DFT results

## dicalcium lead tetraoxide (Ca$_2$PbO$_4$) in P-62m
r2SCAN results
modulus of rigidity: 56 GPa
E: 145 GPa

## MgZnSbI in P-3m1
r2SCAN results
modulus of rigidity: 10 GPa
E: 26 GPa

## RuC in F-43m, no spin
r2SCAN+rVV10 results
modulus of rigidity: 71.9 GPa
E: 199 GPa

## Cu$_{14}$BaO$_8$ in F222
r2SCAN+U results
modulus of rigidity: 6 GPa
E: 17 GPa

## La2Gd2Cu2MnO10 in P21/c
r2SCAN+U results
modulus of rigidity: 65 GPa
E: 171 GPa

## ordered CdSe$_{0.5}$S$_{0.5}$ in P-4m2
r2SCAN results
modulus of rigidity: 16 GPa
E: 44 GPa

## melilite-type BeCa$_2$Si$_2$O$_7$
r2SCAN results
modulus of rigidity: 67 GPa
E: 168 GPa

## LiFe2Rh3O8 in R-3m
r2SCAN+U results
modulus of rigidity: 63 GPa
E: 170 GPa

## MoSe2 in P63mc
r2SCAN+rVV10 results
modulus of rigidity: 34 GPa
E: 83 GPa

## YBeSiN3 in Cc
r2SCAN results
modulus of rigidity: 74 GPa
E: 191 GPa

## Li3Mn3Sb2 in Cm
r2SCAN results
modulus of rigidity: 31 GPa
E: 76 GPa

## NiCs$_2$O$_3$ in Cmcm
r2SCAN+U results
modulus of rigidity: 13 GPa
E: 34 GPa